Crystal; System; Method; Remark; In 3d XPS binding energy shift vs. the mean over In atoms in the defect-free film [eV]
amorphous InGaZnO4; "In atom (neighbours O at 2.07, 2.09, 2.18, 2.23 and 2.59 Å; H at 1.83 Å; nearest metal Ga at 3.11 Å; 1.83 Å from the defect) at interstitial H (charge -1; as H on metal; nearest metals In at 1.8 Å, Zn at 2.0 Å, In at 2.2 Å, In at 2.7 Å and Zn at 2.8 Å)"; LAK ΔSCF on r2SCAN geometries; "not checked against measurements; a learned potential made the glass; usually not the lowest form at this charge; without the cell's charged background, about 0.2 eV higher per unit of positive charge"; -0.49